{"formula": "CoCuY₃", "sg": "C2/m, monoclinic", "xc": "r2SCAN meta-GGA", "elastic constant (C44) [GPa]": 24.3, "elastic constant (C55) [GPa]": 23.0, "elastic constant (C66) [GPa]": 7.1, "elastic constant (C15) [GPa]": -10.4, "elastic constant (C25) [GPa]": -11.1, "elastic constant (C35) [GPa]": 5.0}
{"formula": "Cr₂F₁₂Mg", "sg": "P1̄, triclinic", "xc": "r²SCAN+U+rVV10", "hole mass (at 9° from [110]) [m_e]": 3.9, "hole mass (at 12° from c) [m_e]": 14, "hole mass (at 10° from [1−10]) [m_e]": 38}
{"formula": "TiWZn", "sg": "P4/nmm, tetragonal", "xc": "r2SCAN meta-GGA", "resistivity times mean free path along worst axis [×10⁻¹⁶ Ω m²]": 45.9}
{"formula": "RuBr4F6", "sg": "P21/c", "xc": "r²SCAN+rVV10", "field gradient Vzz (Ru) [×10²¹ V/m²]": -4.58, "field gradient's asymmetry (Ru)": 0.45, "quadrupole coupling size (Ru) [MHz]": 50.9, "highest NQR line (Ru) [MHz]": 14.7}
{"formula": "O₅PuY", "sg": "C2/c, monoclinic", "xc": "r²SCAN shifted to the HSE06 gap", "refractive index at 589 nm (along c)": 2.23, "refractive index at 589 nm (perpendicular to the bc plane)": 2.34, "refractive index at 589 nm (along b)": 2.47}
{"formula": "AlCaLa", "sg": "R3̄m, rhombohedral", "xc": "r2SCAN meta-GGA", "field gradient Vzz (Ca) [×10²¹ V/m²]": -1.83, "field gradient's asymmetry (Ca)": 0.00, "quadrupole coupling size (Ca) [MHz]": 1.80, "highest NQR line (Ca) [MHz]": 0.387, "field gradient Vzz (La) [×10²¹ V/m²]": 2.20, "field gradient's asymmetry (La)": 0.00}
{"formula": "Co2PdSe6", "sg": "C2/m", "xc": "r²SCAN+rVV10", "states at the Fermi level [per eV per atom]": 0.33}
{"formula": "zinc monoselenide", "sg": "R3m, rhombohedral", "xc": "r²SCAN shifted to the HSE06 gap", "refractive index at long wavelengths": 2.45, "electronic permittivity": 6.02, "refractive index at 589 nm": 2.62, "birefringence at long wavelengths": 0.012, "birefringence at 589 nm": 0.010, "onset of direct absorption at 1 per μm [eV]": 2.49, "experiment": "ZnSe (F-43m): electronic permittivity 5.7; ZnSe (zincblende, F-43m): refractive index 2.66 (wavelength within 546-633 nm)"}